Simulation summary

D022 TiAl3
functional: GGA-PBEsol
lattice parameter a: 3.818 angstrom
length of lattice vector c: 8.547 angstrom
mass per unit volume: 3.434 g/cm^3
average distance from each atom to its closest neighbor: 2.700 angstrom
observed: a = 3.848, c = 8.596 Å, density 3.3 g/cm³

GaN, +1% (0001) biaxial strain
functional: GFN1-xTB (tight binding)
strain energy: 1.717 meV atom⁻¹
mean in-plane stress σ_∥ (positive = tensile): 2.094 GPa

ordered InTe0.25Se0.5S0.25 (P3m1), uniaxial ε_[1-100] = -3.6%, ε_⊥ = 0
functional: PBEsol+D3
remark: doubtful: the gap is so narrow that the bands may be crossed or inverted
calculated bandgap energy: 0.04 eV

YScInN3 (P3m1)
functional: DFT-LDA
remark: doubtful
directionally averaged hole effective mass (harmonic mean): 0.404 m_e